Q: What does LDA give for LaYI6 (R3, rhombohedral)?
A: The bulk modulus B0 is 11 GPa.

Task: estimate the PET-OMat-S (machine-learned potential) result for La_{Gd}⁰ in LaGdH6 (R-3m, rhombohedral) (vs. pure elements, 32 atoms/cell).
Answer: formation enthalpy -0.1 eV

Task: estimate the PBEsol result for O_{i}⁰ in Pb4SnS4Te (Cm, monoclinic) (30 atoms/cell).
Answer: maximum displacement of a host atom from its unrelaxed position 0.473 Å

Task: estimate the PBEsol result for TiRuGe (P4/nmm, tetragonal).
Answer: average volume per atom 16 A^3/atom

Task: estimate the PBE result for WMo2Ni2(100) (C2/m, monoclinic) (film 4.0 angstroms in thickness).
Answer: mean NN distance 2.563 Å, z_max − z_min of the slab's atomic positions 2.314 Å and min. internuclear distance 2.555 Å

Q: What does LDA give for a nanosheet of NiSe (P4/nmm, tetragonal) (thickness of 3 layers)?
A: The energy of cleavage is 0.6 J m⁻².

Task: estimate the PBE+D3(BJ) result for Mo2S3Se (Cm, monoclinic).
Answer: lattice constant a 25.14 Å, b-axis length 3.180 Å, unit-cell edge length c 5.503 Å, density ρ 5.679 g/cm³, mean NN distance 2.419 Å and conventional unit cell angle β 102.6 deg

Q: What does r²SCAN give for Ge_{Si} in TaSi2 (P3_212, trigonal) (1 of 18 replaced)?
A: The ΔE_sub is 0.5 eV.

Task: estimate the LDA result for Mg4SnGeO4Se4 (Cm, monoclinic) (remark: doubtful: the cell and its end members may not have kept one structure).
Answer: mixing energy relative to Mg2GeO2Se2 and Mg2SnO2Se2 in the Cm structure -18.40 meV per atom

Task: estimate the PBEsol result for Y2Sc3N5(110) (I4/mmm, tetragonal) (film 9.3 angstroms in thickness).
Answer: WF 3.3 eV

Task: estimate the PBEsol result for Va_{In}⁰ (site 3 of 3) in In7Te10 (R32, rhombohedral) (34-atom simulation cell, In-rich chemical potentials).
Answer: formation enthalpy 1.9 eV

Task: estimate the r²SCAN result for the (010) surface of W3MoSi8 (Cmmm) (7.8 Å film).
Answer: WF 4.6 eV

Q: What does r²SCAN give for Va_{Si}⁰ in Ge3SiO8 (C2/m, monoclinic) (48 atoms/cell)?
A: The mean outward displacement of first-shell atoms from the defect site is 0.130 Å and the maximum displacement of a host atom from its unrelaxed position is 0.171 Å.

Task: estimate the rev-vdW-DF2 result for Si2GeSn (Cm, monoclinic).
Answer: density of states N(E) averaged over approximately EF ± 0.4 eV 0.113 states/eV per atom

Task: estimate the r²SCAN result for Al2AsP (P-4m2).
Answer: density ρ 3.055 g/cm³, mean NN distance 2.404 Å, mean interatomic distance between phosphorus and its 4 nearest neighbouring atoms 2.390 Å and mean interatomic distance between arsenic and its 4 nearest neighbouring atoms 2.443 Å

Q: What does LDA give for a nanosheet of AgNO2 (Imm2, orthorhombic) (1L)?
A: The calculated minimum direct band gap is 1.228 eV.